DFT results

An O dangling bond (backed by one Si) (charge -1; 7.5 Å into the amorphous SiO2 from the interface; nearest its centre are O at 0.0 Å, Si at 1.5 Å and O at 2.7 Å) in a stack of SiO2 film on the Si(001) substrate in model 4 was studied in PBEsol on HSE06 geometries (remark: atoms' shifts narrowly missed their lab check; one small model of the interface), where its O 1s ΔBE due to the defect (initial state, single atom, r = 0.0 Å from the defect centre) equals -4.25 eV, its Si 2p ΔBE due to the defect (initial state, single atom, r = 1.5 Å from the defect centre) equals -2.63 eV, its mean initial-state O 1s core-level shift (CLS) in binding energy due to the defect for 2 atoms at 2.7 Å from its centre (lower in value of 2 inequivalent sets there) equals -1.56 eV, its initial-state O 1s core-level shift (CLS) in binding energy due to the defect for a single atom at 2.7 Å from its centre (higher in value of 2 inequivalent sites there) equals -1.50 eV, its O 1s ΔBE due to the defect (initial state, single atom, r = 3.0 Å from the defect centre) equals -1.20 eV and its O 1s ΔBE due to the defect (initial state, single atom, r = 3.2 Å from the defect centre) equals -0.84 eV.